First-principles data

L12 VPd3 by OFR2 → density of states within about 0.4 eV of the Fermi energy 0.971 states/eV per atom, degree of spin polarisation around E_F 65.99 %, highest spin magnetic moment among all atomic sites 1.436 μB